Compound	Symmetry	Case	Functional	Remark	Result
amorphous InGaZnO4	-	Ga atom (bonded to 4 O; 2.96 Å from the defect) at an O vacancy (charge 0; the missing O was bonded to 1 In, 1 Ga and 1 Zn; nearest metals Zn at 1.6 Å, Ga at 1.9 Å, In at 1.9 Å, Ga at 2.6 Å and Ga at 3.0 Å)	r2SCAN	such values missed their lab check; a learned potential made the glass	⁷¹Ga QCC (C_Q) -10.6 MHz; electric field gradient asymmetry parameter 0.65
0.463 at.% C-substituted Ge (Fd-3m, impurity density 2.0×10²⁰ cm⁻³)	-	periodic array of neutral dopants, at the undoped r2SCAN lattice	r2SCAN	-	average linear lattice strain if the cell were allowed to relax -0.177 %; lattice strain Δa/a<sub>0</sub> normalised by the number of dopant atoms per unit volume -8.75 Å3
HfCuGe<sub>2</sub>	No. 129	r2SCAN structure	r2SCAN+SOC	-	ρ₀λ product along a (constant mean free path approximation) 12.1 ×10⁻¹⁶ Ω m²; (ρ₀λ)_c, constant mean free path 20.7 ×10⁻¹⁶ Ω m²; ρ·λ (constant-MFP model, with ρ taken as 3/Tr σ) 14.1 ×10⁻¹⁶ Ω m²
short-circuited TiN(111)/Al<sub>0.67</sub>Sc<sub>0.33</sub>N(0001)/TiN(111) capacitor with a wurtzite film and Ti-terminated electrodes	-	10 cation planes thick, ordered alloy with zigzag chains of the rarer cation, rock-salt TiN strained to fit the film, abrupt single-domain model	TASK on r2SCAN+rVV10 geometries	the same calculation in HSE06 missed its lab check; the electrode is strained by up to 5.6%	Schottky barrier for electrons Φ<sub>Bn</sub> (P away from the contact) 0.95 eV; electron Schottky barrier height with polarization pointing toward the interface 2.13 eV; hole barrier Φ<sub>h</sub> at the interface with negative bound polarization charge 3.07 eV; E<sub>F</sub> − E<sub>V</sub> at the interface that the polarisation points towards 1.89 eV
LaAg<sub>2</sub>Si<sub>2</sub>	No. 139	r2SCAN structure	PBEsol	-	areal ballistic conductance for transport normal to the (001) plane 0.385 ×10¹⁵ S/m²; areal ballistic conductance for transport normal to the (100) plane 0.369 ×10¹⁵ S/m²; areal ballistic conductance for transport normal to the (110) plane 0.360 ×10¹⁵ S/m²; areal ballistic conductance for transport normal to the (101) plane 0.378 ×10¹⁵ S/m²; areal ballistic conductance for transport normal to the (111) plane 0.369 ×10¹⁵ S/m²
reaction Ir(EtCp)(chd)* + O* → Ir(EtCp)* + cyclo[CH(O)CHCH2CH2CHCH]* on Ir(111)	-	chd: 1,3-cyclohexadiene	optB88-vdW//rev-vdW-DF2	the same calculation in rev-vdW-DF2 missed its lab check; the path may rise further; only an estimate, as no saddle converged	activation barrier with respect to the separately adsorbed reactants 1.23 eV
clean C54-TiSi<sub>2</sub>(001)	-	Cl atom (bonded to Ti of the surface) of reacted SiHCl3 (split into Cl2HSi (on Si and Ti) and Cl (on Ti)), coverage 0.64 per nm²	r2SCAN ΔSCF on r2SCAN+rVV10 geometries	its lab check passed, but had no case like this; the thin slab distorts; the surface is metastable, as it has a lower form; other products may be lower	Cl 2p3/2 BE (vs. E<sub>F</sub>, one-point calibration to experiment) 198.14 eV
gallium phosphide	-	H<sub>i</sub>, charge +1, no free-carrier scattering, 1e20 defects/cm³	PBEsol (partly with r2SCAN force constants) + T-matrix and Boltzmann transport	the same calculation in r2SCAN missed its lab check on dopants that give free carriers; the defect's scattering is probably a little low; rough, as an atom is too loosely held to be harmonic	average rate of phonon scattering by defects at 0.5 THz 0.18 ns⁻¹; average rate of phonon scattering by defects at 1 THz 6.8 ns⁻¹; average rate of phonon scattering by defects at 1.5 THz 240 ns⁻¹; average rate of phonon scattering by defects at 2 THz 64 ns⁻¹; average rate of phonon scattering by defects at 3 THz 41 ns⁻¹